First-principles data

Q: What does HSE06 give for SrBe2P2 (space group I4/mmm)?
A: The E$_f$ is -0.81 eV per atom.

Q: What does r²SCAN+rVV10 give for Bi$_2$OSe$_2$ (space group No. 129)?
A: The E$_f$ is -0.74 eV per atom.

Task: estimate the vdW-DF3-opt2 result for Tl$_5$GeS$_4$ (space group No. 12).
Answer: E$_f$ -0.29 eV per atom

Task: estimate the r2SCAN result for NaCo2ThN2 (space group P42/nnm).
Answer: E$_f$ -0.55 eV per atom